First-principles data

Within PBEsol, cesium potassium iodide (CsK2I3) in No. 164 is found to have a ΔE_f of -1.66 eV atom⁻¹.
Within r2SCAN, the Ca-Au-Sn compound Ca3AuSn2 in No. 123 is found to have a ΔE_f of -0.73 eV atom⁻¹.
MgLiCuSnSe4 in I-4 was studied in PET-OMAD-S (machine-learned potential), where its ΔE_f equals -0.70 eV atom⁻¹.
zirconium niobium aluminum carbide (ZrNbAlC) in No. 164 was studied in r2SCAN+D3(BJ)-ATM, where its ΔE_f equals -0.67 eV atom⁻¹.
the Co-In compound CoIn4 in No. 221 was studied in HSE06 (remark: doubtful: it includes the strain energy of another functional's geometry), where its ΔE_f equals 0.14 eV atom⁻¹.
IrNi in R-3m was studied in HSE06 (remark: doubtful: it includes the strain energy of another functional's geometry), where its ΔE_f equals 0.10 eV atom⁻¹.
potassium sodium sulfide (KNaS) in No. 62 was studied in PET-OMAD-S (machine-learned potential), where its ΔE_f equals -0.87 eV atom⁻¹.
Within PET-OMAD-S (machine-learned potential), Cs2SnCl4Br2 in No. 139 is found to have a ΔE_f of -1.52 eV atom⁻¹.
Within LDA, indium aluminum gallium selenide (In2AlGaSe4) in No. 121 is found to have a ΔE_f of -0.59 eV atom⁻¹.
WGeSi in F222 was studied in r2SCAN, where its ΔE_f equals 0.09 eV atom⁻¹.
the Ti-Mo-W-Al compound Ti6MoW3Al2 in No. 107 was studied in r2SCAN+SOC, where its ΔE_f equals -0.17 eV atom⁻¹.
HfZr2SiC4 in No. 156 was studied in LAK (remark: doubtful: it includes the strain energy of another functional's geometry), where its ΔE_f equals -0.23 eV atom⁻¹.
barium lanthanum iridium germanide (BaLaIr2Ge2) in No. 99 was studied in PBEsol, where its ΔE_f equals -0.68 eV atom⁻¹.
SnGe2Sb2Te6 in R3m was studied in rVV10, where its ΔE_f equals -0.13 eV atom⁻¹.
CdGaAsSe in No. 160 was studied in PBEsol, where its ΔE_f equals -0.41 eV atom⁻¹.
sodium aluminum silicide (NaAlSi) in No. 187 was studied in optB88-vdW, where its ΔE_f equals -0.06 eV atom⁻¹.
Within SOGGA11, scandium gold telluride (ScAuTe3) in No. 36 (remark: doubtful: it includes the strain energy of another functional's geometry) is found to have a ΔE_f of -0.58 eV atom⁻¹.
Within HSE06, Y5LiS8 in I-4 is found to have a ΔE_f of -2.21 eV atom⁻¹.
Within PET-OMat-S (machine-learned potential), the V-Pd-Ag compound VPd2Ag in No. 123 is found to have a ΔE_f of -0.18 eV atom⁻¹.
Cs2SrSe2O8 in No. 166 was studied in HSE06, where its ΔE_f equals -1.56 eV atom⁻¹.
V4SiSe8 in F-43m was studied in LDA (remark: doubtful: it includes the strain energy of another functional's geometry), where its ΔE_f equals -0.71 eV atom⁻¹.
magnesium hafnium carbide (MgHf3C4) in No. 221 was studied in r2SCAN, where its ΔE_f equals -0.51 eV atom⁻¹.
scandium tungsten oxide (Sc6WO12) in No. 148 was studied in PBEsol, where its ΔE_f equals -3.37 eV atom⁻¹. In experiments on Sc6WO12 (R-3), the formation enthalpy is -6577.2 kJ/mol.
Within PBEsol, Al2B4As5P in No. 8 (remark: doubtful: it relaxed to a cell whose proportions differ from the given one's by over 8%) is found to have a ΔE_f of 0.00 eV atom⁻¹.